Calculated properties

We ran rev-vdW-DF2 on the reaction AlH(CH3)Cl* → AlHCl* + CH3* on Al-terminated NiAl(100) and found that its Al–C distance in the transition state, breaking bond is 2.54 angstrom, its magnitude of the imaginary frequency at the transition state in the rigid-slab approximation is 79 cm-1, its q_ads(TS), net Bader charge is -1.25 e and its ZPE(TS) − ZPE(reactant state) is -0.03 eV.

When the reaction Ni(tmeda)Cl* + Al(CH3)3Cl* → Ni(tmeda)(CH3)Cl* + Al(CH3)2Cl* on Al-terminated Ni2Al3(10-11) (tmeda: tetramethylethylenediamine) is calculated with rev-vdW-DF2, the Al–C distance in the transition state, breaking bond is 2.92 angstrom, the Ni···C distance in the TS geometry (bond making) is 2.84 angstrom, the magnitude of the imaginary frequency at the transition state in the rigid-slab approximation is 52 cm-1, the q_ads(TS), net Bader charge is -2.99 e and the ZPE(TS) − ZPE(reactant state) is -0.03 eV.